Ge2SSe, isolated sheet
functional: DFT (PBE)
min. optical phonon freq. at Γ (imag. as negative): 78.57 cm⁻¹

InN (No. 216), uniaxial [111] strain of +2%
functional: DFT (PBE)
min. optical phonon freq. at Γ (imag. as negative): 423.9 cm⁻¹

BaSrSnTiO6 (No. 25)
functional: DFT (PBEsol)
min. optical phonon freq. at Γ (imag. as negative): 74.59 cm⁻¹

SrSnMoO6 (No. 149)
functional: DFT (PBEsol)
min. optical phonon freq. at Γ (imag. as negative): 57.34 cm⁻¹
average high-frequency dielectric constant: 4.595
directionally averaged long-wavelength refractive index: 2.144
birefringence n_∥ − n_⊥ relative to the optic axis: -0.389

hcp Cu (No. 194)
functional: PET-OMAD-S (machine-learned potential)
min. optical phonon freq. at Γ (imag. as negative): 105.2 cm⁻¹

BaClI (No. 216)
functional: PET-MAD-S 1.6 (machine-learned potential)
min. optical phonon freq. at Γ (imag. as negative): 88.42 cm⁻¹

InTe (No. 225), -3.6% biaxial (001) strain at constant perpendicular cell length
functional: DFT (PBEsol)
min. optical phonon freq. at Γ (imag. as negative): 75.13 cm⁻¹

MoS2, sheet, +0.8% uniaxial strain in its plane, at right angles to a shortest lattice vector
functional: non-SCC DFTB+LJ (tight binding)
min. optical phonon freq. at Γ (imag. as negative): 479.2 cm⁻¹

CdZnS2 (No. 160), -1.5% biaxial strain parallel to (10-10)
functional: DFT (PBEsol)
min. optical phonon freq. at Γ (imag. as negative): 49.10 cm⁻¹

WMoO6 (No. 90)
functional: CHGNet 0.3.0 (machine-learned potential)
remark: doubtful
min. optical phonon freq. at Γ (imag. as negative): -205.2 cm⁻¹

C15 YIr2, -1.5% biaxial strain parallel to (001)
functional: DFT (PBEsol)
min. optical phonon freq. at Γ (imag. as negative): 53.82 cm⁻¹

Sr2LuIn (No. 225)
functional: PET-OMat-S (machine-learned potential)
min. optical phonon freq. at Γ (imag. as negative): 53.76 cm⁻¹